Simulation summary

| Compound | Symmetry | Functional | Remark | Formation energy [eV per atom] |
|---|---|---|---|---|
| SnZn3SeTe3 | P4/mmm | OFR2 | - | -0.23 |
| Ba2Ca6ZnAg3 | I4mm | MS-B86bl | doubtful: it includes the strain energy of another functional's geometry | -0.15 |